Calculated properties

DFT-r2SCAN predicts that AlGa₂MnS₆ (C2/c) has a Mn-projected mean phonon frequency of 185 1/cm, a Ga-projected mean phonon frequency of 179 1/cm, an Al-projected mean phonon frequency of 266 1/cm and a S-projected mean phonon frequency of 255 1/cm. r2SCAN+rVV10 predicts that InAgSiSe₄ (I4̄) has an Ag-projected mean phonon frequency of 76 1/cm, an In-projected mean phonon frequency of 120 1/cm, a Si-projected mean phonon frequency of 362 1/cm and a Se-projected mean phonon frequency of 149 1/cm. DFT-r2SCAN predicts that AgSr₂F₆ (Cmce) has an Ag-projected mean phonon frequency of 147 1/cm, a Sr-projected mean phonon frequency of 147 1/cm and a F-projected mean phonon frequency of 253 1/cm. DFT-r2SCAN gives G-phase Al₁₆Co₇Zr₆ a Zr-projected mean phonon frequency of 158 1/cm, a Co-projected mean phonon frequency of 195 1/cm and an Al-projected mean phonon frequency of 300 1/cm. r2SCAN+rVV10 predicts that InBi₃Te₆ (R3m) has a Bi-projected mean phonon frequency of 70 1/cm, an In-projected mean phonon frequency of 90 1/cm and a Te-projected mean phonon frequency of 91 1/cm. DFT-r2SCAN gives ordered AgSn₀.₅Ge₀.₅S₂ (Pmn2₁) an Ag-projected mean phonon frequency of 65 1/cm, a Sn-projected mean phonon frequency of 88 1/cm, a Ge-projected mean phonon frequency of 203 1/cm and a S-projected mean phonon frequency of 231 1/cm. DFT-r2SCAN predicts that Ga₃Ru (P4₂/mnm) has a Ru-projected mean phonon frequency of 213 1/cm and a Ga-projected mean phonon frequency of 156 1/cm. DFT-r2SCAN predicts that beta-ZnPrPO has a Pr-projected mean phonon frequency of 137 1/cm, a Zn-projected mean phonon frequency of 137 1/cm, a P-projected mean phonon frequency of 272 1/cm and an O-projected mean phonon frequency of 376 1/cm.